Q: What does OFR2 give for Fe2NiSi in Fm-3m, no. 225?
A: The ρ is 7.83 g cm⁻³ and the total density of states (TDOS) at EF is 0.69 per eV per atom.

Task: estimate the r2SCAN+rVV10 result for KHg2NbMo2Te3Se3 in P31m.
Answer: ρ 7.46 g cm⁻³ and cohesive energy per atom 3.65 eV per atom

Q: What does r2SCAN meta-GGA give for HfZr2TiPt4 in Pm, no. 6?
A: The ρ is 13.47 g cm⁻³, the ΔE vs. competing phases is 13 meV atom⁻¹, the cohesive energy per atom is 6.79 eV per atom and the total density of states (TDOS) at EF is 0.41 per eV per atom.

Task: estimate the r2SCAN meta-GGA result for Li9O4 in P-31m, no. 162.
Answer: ρ 1.89 g cm⁻³, ΔE vs. competing phases 49 meV atom⁻¹ and cohesive energy per atom 3.75 eV per atom